Q: What does DFT (PBEsol) give for InAuRbCsCl6 [F-43m, No. 216]?
A: The density is 4.438 g/cm³, the mean distance to the nearest neighbour is 2.776 Å, the lattice constant a is 10.36 Å and the mean distance from the Au site to its 6 nearest neighbours is 2.637 Å.